[r2SCAN on HSE06 geometries] wurtzite GaN [P63mc], Cd on Ga's site next to Zn on Ga's site, charge 0, spin 1, about C1 symmetry, nucleus: Ga with 4 N at 1.93 to 1.95 Å, 4.8 Å from the atom with the most spin: quadrupole coupling eQVzz/h of ⁶⁹Ga = 10.9 MHz, net spin on the atom (in its Voronoi cell) = -0.003 electrons